Crystal & Symmetry & Functional & zz component of the Sr electric-field-gradient tensor in its principal axis system [×10²¹ V/m²] & η_Q(Sr) & abs(C_Q) for Sr [MHz] & Highest nuclear quadrupole resonance frequency of strontium [MHz] \\
\hline
Sr2Mg5Ga3 & No. 115 & DFT (r2SCAN) & 3.14 & 0.77 & 23.2 & 3.67 \\